[HSE06 hybrid DFT] monoclinic HfO2 in P21/c, F on O's site next to Sr on Hf's site, charge 0, spin 1/2, on the O site with 3 Hf at a mean 2.08 Å, about C1 symmetry, nucleus: Hf with 7 O at 1.97 to 2.32 Å, 2.1 Å from the atom with the most spin (remark: this charge is never the stable one; the isotropic part lacks core polarization): ¹⁷⁷Hf Fermi contact hyperfine interaction = -23.4 MHz, ¹⁷⁷Hf anisotropic hyperfine parameter b (A∥ = a + 2b) = -1.10 MHz
[transition-state theory on HSE06-D3(BJ)//r2SCAN+rVV10 with a ωB97M-V cluster correction] α-cristobalite SiO2(101) with 4.9 NH2 per nm², etch step (*O)SiF3 + HF(g) + NH3(g) → *OH + NH3(g) + SiF4(g) (HF breaking the last Si-O back bond, with NH3 as the proton's relay; once the site has reacted with 2 HF), 1.63 nm² cell (remark: r2SCAN+rVV10 missed its lab check on barriers; the products lie above the transition state; the surface is metastable, as it has a lower form): decimal logarithm of the rate constant for barrier crossing from an intermediate, k in s⁻¹, 25 °C = 1.7, decimal logarithm of the rate constant for barrier crossing from an intermediate, k in s⁻¹, 250 °C = 6.8, decimal logarithm of the rate constant for barrier crossing from an intermediate, k in s⁻¹, 600 °C = 9.5
[r2SCAN meta-GGA] theta-Al2O3 in C2/m, #12, vacancy–nitrogen complex (VAl–NO), charge 0, at a 3-fold site of O, Cs symmetry, local vibrational mode: the only one, mainly a stretch of O-N (remark: its lab check passed, but had no case like this): harmonic wavenumber shift Δν for ¹⁵N-for-¹⁴N substitution at the defect's nitrogen atom = -24.6 cm^-1, harmonic isotopic shift on replacing ¹⁶O with ¹⁸O at a site 1.28 Å from the defect's N = -34.4 cm^-1
[r2SCAN ΔSCF on r2SCAN+rVV10 geometries] 0.25 ML O(hcp)/Ru(0001)-(2×2), S atom (bonded to 3 Ru of the surface) of adsorbed atomic S, at a coverage of 0.99/nm² (remark: not checked against measurements): XPS chemical shift of S 2p3/2 vs. S bonded to 2 H in H2S(g) (adsorbate-free surface work function added) = -3.58 eV, initial-state S 2p3/2 binding energy shift (vs. S bound to 2 H in gaseous H2S, work function of the adsorbate-free surface added) = 1.10 eV, final-state (FS) term of the S 2p3/2 CLS (ref. S bound to 2 H in H2S gas, adsorbate-free surface WF added) = -4.68 eV
[rev-vdW-DF2] OH adsorbed on Rh(111) already carrying 9.9 F adatoms per square nanometre, in-plane cell area 1.01 nm² (remark: this method missed its lab check on clean surfaces): formation energy relative to H2O(g) and H2(g) = 0.17 eV, adsorption energy relative to that on the clean surface (positive = destabilized) = 0.18 eV
[ωB97X-D3(BJ)] the reactant complex of the gas-phase reaction Ru(acac)2(CO) + C6H5OH → RuH(OC6H5)(acac)2(CO), singlet; second reactant: a molecular model of a phenolic hydroxyl; surface modeled: an oxidised carbon mask, or a resist; acac: acetylacetonate: H–O distance (bond broken in the reaction) = 0.97 Å, MBO of the H–O bond that breaks in the reaction = 0.92, Ru–H separation for the bond created by the reaction = 2.56 Å, Mayer bond order of the new Ru–H bond made by the reaction = 0.02, Ru–O separation for the bond created by the reaction = 2.27 Å, Mayer bond order of the new Ru–O bond made by the reaction = 0.22